Simulation summary

We ran r2SCAN meta-GGA on Ta2Ti3Ru7 [No. 156] and found that its electronic density of states near the Fermi level (within about 0.4 eV) is 1.041 states/eV per atom. We ran DFT (PBEsol) on a carbon substitutional on nitrogen (next to 2 Ti and 4 V) in Zr2Ti3V3N4 [No. 6] (1-in-8 replacement) and found that its electronic density of states near the Fermi level (within about 0.4 eV) is 0.631 states/eV per atom. When an antimony substitutional on palladium in TiPdGe [No. 189] (11.1% Sb-doped) is calculated with r2SCAN+SOC, the electronic density of states near the Fermi level (within about 0.4 eV) is 0.649 states/eV per atom. When a hafnium substitutional on zirconium (site 2 of 2) in Zr4InC2Se [No. 187] (1-in-16 replacement) is calculated with r2SCAN meta-GGA, the electronic density of states near the Fermi level (within about 0.4 eV) is 0.232 states/eV per atom. We ran HSE06 hybrid DFT on BaEu2Cu6Al3 [C2/m] and found that its electronic density of states near the Fermi level (within about 0.4 eV) is 0.437 states/eV per atom, its spin polarization around the Fermi energy is -0.48 %, its largest atomic spin magnetic moment is 6.982 μ_B and its mixing enthalpy with respect to R-3m BaCu2Al and R-3m EuCu2Al is 5.670 meV/atom. We ran N12 on an oxygen substitutional on sulfur (6-fold site) in trivanadium tetrasulfide (V3S4) [No. 176] (1-in-16 replacement) and found that its electronic density of states near the Fermi level (within about 0.4 eV) is 0.633 states/eV per atom. When TiTaNb [No. 156] is calculated with DFT (PBEsol), the electronic density of states near the Fermi level (within about 0.4 eV) is 1.439 states/eV per atom. When Br substituting for Te (4-fold site) in Cr4VTe8 [P-3m1] (1 in 16) is calculated with r2SCAN meta-GGA, the electronic density of states near the Fermi level (within about 0.4 eV) is 0.382 states/eV per atom, the spin polarization around the Fermi energy is 68.44 %, the total magnetization of the cell is 27.48 μ_B and the largest atomic spin magnetic moment is 3.387 μ_B.